| Compound | Symmetry | Case | Method | Result |
|---|---|---|---|---|
| Li2PtBr6 | P-31m | - | HSE06+D3 | lattice parameter along the a axis 6.537 Å; lattice constant c 6.434 Å; theoretical density 4.801 g cm⁻³; mean nearest-neighbor separation 2.519 Å; average spacing between neighboring layers 6.434 Å |
| Ga2Al2P3Sb | Amm2 | Te substituting for Sb, 1 in 4 | r2SCAN | lattice parameter along the a axis 3.964 Å; b lattice parameter 8.060 Å; lattice constant c 11.23 Å; mean dopant–neighbour distance over the 4 closest atoms 2.657 Å; relative variation of the volume per atom 0.104 % |
| hexagonal MoAl$_{5}$ | P6$_{3}$22 | W substitutional on Al (site 3 of 3), 1/30 substitution | r2SCAN | lattice parameter along the a axis 4.875 Å; lattice constant c 8.849 Å; mean dopant–neighbour distance over the 12 closest atoms 2.776 Å; relative variation of the volume per atom 0.066 % |
| V3S4 | P63/m | P substituting for S (4-fold site), 1 in 16 | r2SCAN | lattice parameter along the a axis 9.073 Å; lattice constant c 3.247 Å; mean dopant–neighbour distance over the 4 closest atoms 2.363 Å; relative variation of the volume per atom 0.105 % |